Computed values

At the HSE06 hybrid DFT level, MgSTe3Zn3 (Amm2) (uniaxial strain ε = -1% along [100]) shows a lattice parameter along the a axis of 4.231 angstrom, a b of 8.558 angstrom, a length of lattice vector c of 12.17 angstrom, a ρ of 4.787 g cm⁻³, an average nearest-neighbor distance of 2.555 angstrom and a distance from zinc to the closest atom in its first coordination shell of 2.430 angstrom.

According to r2SCAN meta-GGA, Co6Rh (C2/m) ((001)-plane biaxial strain: +1%) has a lattice parameter along the a axis of 11.00 angstrom, a b of 2.582 angstrom, a length of lattice vector c of 6.151 angstrom, a ρ of 9.349 g cm⁻³, an average nearest-neighbor distance of 2.472 angstrom and a distance from cobalt to the closest atom in its first coordination shell of 2.450 angstrom.